When ZrO2 in the monoclinic P21/c phase (cell relaxed to zero stress) is calculated with HSE06, the shortest pseudocubic lattice parameter is 5.150 Å, the pseudocubic lattice parameter bpc, with apc ≤ bpc ≤ cpc is 5.197 Å and the longest cell edge in the pseudocubic setting is 5.324 Å.
When N-doped m-Hf0.5Zr0.5O2 (P21/c), 3.12% of anion sites substituted, with 1.56% compensating O vacancies (epitaxial constraint: polar phase (001), biaxial strain 0%, orientation of lowest energy for this phase, 1 SQS, Hf16Zr16O61N2) is calculated with r²SCAN+rVV10 (remark: not checked against measurements), the shortest pseudocubic lattice parameter is 5.042 Å, the pseudocubic lattice parameter bpc, with apc ≤ bpc ≤ cpc is 5.247 Å and the longest cell edge in the pseudocubic setting is 5.281 Å.
We ran PBEsol on Hf0.5Zr0.5O2 with the monoclinic P21/c structure, Lu acceptors on 6.25% of the cation sublattice, O-site vacancies (1.56%) providing charge compensation (epitaxial constraint: polar phase (111), biaxial strain +2%, orientation of lowest energy for this phase, 1 SQS, Hf15Zr15Lu2O63) (remark: not checked against measurements) and found that its shortest pseudocubic lattice parameter is 4.966 Å, its pseudocubic lattice parameter bpc, with apc ≤ bpc ≤ cpc is 5.124 Å and its longest cell edge in the pseudocubic setting is 5.317 Å.
When (Sc, V) co-doped monoclinic ZrO2 (P21/c) with 9.38% Sc and 9.38% V on the cation sites (0 GPa, Zr26Sc3V3O64 quasirandom supercell, single configuration) is calculated with HSE06 (remark: not checked against measurements), the shortest pseudocubic lattice parameter is 5.116 Å, the pseudocubic lattice parameter bpc, with apc ≤ bpc ≤ cpc is 5.137 Å and the longest cell edge in the pseudocubic setting is 5.353 Å.